Calculated properties

AuRb2I (space group P4/mmm) was studied in PET-OMat-S (machine-learned potential), where its shear modulus (Hill average) equals 5.85 GPa, its Young's modulus (Hill average) equals 14.86 GPa, its elastic constant C11 equals 23.49 GPa, its elastic constant C12 equals 4.19 GPa, its elastic constant C13 equals 4.50 GPa and its elastic constant C33 equals 23.70 GPa.
Within PET-OMat-S (machine-learned potential), CaLaPd2As2 (space group P-3m1) is found to have a shear modulus (Hill average) of 26.88 GPa, a Young's modulus (Hill average) of 72.06 GPa, an elastic constant C11 of 144.1 GPa, an elastic constant C12 of 94.36 GPa, an elastic constant C13 of 42.85 GPa and an elastic constant C33 of 82.76 GPa.
Ga3Ca2Sr (space group P4/mmm) was studied in PET-OMAD-S (machine-learned potential), where its shear modulus (Hill average) equals 16.88 GPa, its Young's modulus (Hill average) equals 43.66 GPa, its elastic constant C11 equals 40.98 GPa, its elastic constant C12 equals 33.14 GPa, its elastic constant C13 equals 30.86 GPa and its elastic constant C33 equals 44.51 GPa.
Within MACE-MPA-0 (machine-learned potential), Zn4NiSc (space group P-6m2) is found to have a shear modulus (Hill average) of 59.26 GPa, a Young's modulus (Hill average) of 149.1 GPa, an elastic constant C11 of 181.6 GPa, an elastic constant C12 of 68.59 GPa, an elastic constant C13 of 57.35 GPa and an elastic constant C33 of 195.6 GPa.
Within GGA-PBEsol, Sr2Ca2Pb2P2BiSb (space group Cm) is found to have a shear modulus (Hill average) of 8.25 GPa, a Young's modulus (Hill average) of 22.91 GPa, a Poisson's ratio (Hill average) of 0.388, a longitudinal speed of sound in a polycrystal of 2.839 km/s and a transverse speed of sound in a polycrystal of 1.213 km/s.
Within PET-OMat-S (machine-learned potential), Al3PtLa2CaGe2 (space group Amm2) is found to have a shear modulus (Hill average) of 41.12 GPa, a Young's modulus (Hill average) of 103.4 GPa, a Poisson's ratio (Hill average) of 0.257, a longitudinal speed of sound in a polycrystal of 4.518 km/s, a transverse speed of sound in a polycrystal of 2.584 km/s and an elastic Debye temperature of 304.4 K.
Ga4P2AsSb (space group P-42m) was studied in PET-OMAD-S (machine-learned potential), where its shear modulus (Hill average) equals 38.68 GPa, its Young's modulus (Hill average) equals 97.08 GPa, its elastic constant C11 equals 101.2 GPa, its elastic constant C12 equals 48.65 GPa, its elastic constant C13 equals 48.19 GPa and its elastic constant C33 equals 101.7 GPa.
Ga5AlPSb5 (space group P3m1) was studied in GGA-PBEsol, where its shear modulus (Hill average) equals 31.09 GPa, its Young's modulus (Hill average) equals 78.46 GPa, its elastic constant C11 equals 98.90 GPa, its elastic constant C12 equals 37.51 GPa, its elastic constant C13 equals 24.97 GPa and its elastic constant C33 equals 121.5 GPa.